Simulation summary

tetragonal chromium monocarbide (I41/amd) / TASK (remark: doubtful: the cell's symmetry or starting geometry may have kept it from a lower structure) / net magnetic moment: 0.8 μB/atom
tetragonal Ca1 Co1 Sb2 (P4/nmm), at 6 GPa / WC / net magnetic moment: 0.1 μB/atom
CsTlRuBr6 (I-4m2) / DFT (r2SCAN) / net magnetic moment: 0.2 μB/atom
NbCo4Ti5 (P4/mmm), at 9 GPa / OFR2 / net magnetic moment: 0.3 μB/atom
cubic Ru3 Si1 (Fm-3m) / SCAN+rVV10 / net magnetic moment: 0.7 μB/atom
orthorhombic Co1 Fe2 Ge8 Ni1 (Immm), +1.6% biaxial strain in the (010) plane, other dimensions held / AM05 / net magnetic moment: 0.1 μB/atom
FeZn12 (Im-3) / hybrid DFT (HSE06) / net magnetic moment: 0.2 μB/atom
Ca2NiN2 (I4/mmm), +2.4% shear strain between [001] and [110] / mBJ / net magnetic moment: 0.0 μB/atom
triclinic C12H11Cl3CoN6 (P-1), at 2 GPa / optB86b-vdW / net magnetic moment: 0.1 μB/atom
orthorhombic Cr2 N4 Ta1 Ti1 (Pmm2), at 4.5 GPa / mBEEF (remark: doubtful) / net magnetic moment: 0.5 μB/atom
orthorhombic Co6 Ta1 Ti1 (Pmm2), -2% biaxial strain in the (001) plane / DFT (PBEsol) / net magnetic moment: 0.5 μB/atom
monoclinic C2 Cr3 N2 Ti5 (C2), on the lattice of Ti5Mo3C2N2 / DFT (r2SCAN) (remark: doubtful) / net magnetic moment: 0.3 μB/atom